Au2TlGa3 (space group Fmm2)
functional: PET-OMAD-S (machine-learned potential)
ΔHf: -0.1 eV/atom

Mn2Pd3Ni3 (space group P-4m2), Ti at the Mn position (next to 4 Ni and 8 Pd), 1/8 substitution
functional: PBE
ΔE_sub: -1.6 eV

RuCuAl2 (space group Cmmm), neutral Ru-on-Cu antisite (next to 8 Al, 3 Cu and 3 Ru), 32-atom supercell
functional: PBEsol
average displacement of first-nearest-neighbor atoms away from the defect site: -0.021 Å
displacement d_max of the most displaced host atom: 0.064 Å

CsRbNaScF6 (space group F-43m), Sr at the Cs position, 1/4 substitution
functional: LDA
remark: doubtful: the k-mesh, or the interpolation on it, may be too coarse
total magnetization of the cell: 0.923 μB
largest single-site spin moment (m_max): 0.175 μB

Mo2S3Se (space group P-6m2)
functional: rev-vdW-DF2
a: 3.199 Å
cell length c: 25.01 Å

TiSnS2Te2 (space group P3m1), As at the S position (next to 3 Sn), 1/8 substitution
functional: PBE+D3(BJ)
remark: doubtful
average DOS within approximately ±0.4 eV of the Fermi level: 0.461 states/eV per atom

HAlSO, sheet
functional: r²SCAN+D3(BJ)-ATM
E_vac − E_CBM: 1.8 eV

CdZnS2 (space group P-4m2)
functional: PBEsol
a: 3.932 Å
cell length c: 5.659 Å
density: 4.592 g/cm^3
⟨dNN⟩: 2.382 Å
average bond length from S to its 4 closest atoms: 2.425 Å

GaPO4 (space group I-4)
functional: SevenNet-l3i5 (machine-learned potential)
ΔHf: -2.1 eV/atom
experiment: GaPO4 (trigonal, P3121): formation enthalpy -1413 kJ/mol

(0001) InCu3O2 surface (space group R-3m), 13.0-Å-thick slab
functional: LDA
IP: 4.6 eV

(110) AlSb surface, 8.8-Å-thick slab
functional: PBE
calculated direct gap Eg,dir: 1.294 eV
experiment: bulk AlSb (zincblende, F-43m): smallest direct gap 2.3 eV (0 K, at zone centre)

Pt2CdSn (space group P-6m2), (11-20) surface, 4.1 Å film
functional: r2SCAN
work function φ: 4.6 eV

CuPt-ordered InGaSb2 (space group R3m), (11-20) surface, 4.4 Å film
functional: PBE+D3(BJ)
E_vac − E_CBM: 3.8 eV

W2MoSi6 (space group Fmmm), neutral W vacancy, relative to the pure elements, supercell of 27 atoms
functional: optB88-vdW
remark: doubtful: it includes the strain energy of another functional's geometry
ΔEf: 2.8 eV

MoSTe (space group P63mc), sheet, 1 layer
functional: PBE+D3(BJ)
energy of cleavage: 0.7 J m-2

TiO2-II (space group Pbcn), neutral Ti vacancy, 24-atom supercell
functional: PW91
total magnetization of the cell: 4 μB
largest single-site spin moment (m_max): 0.641 μB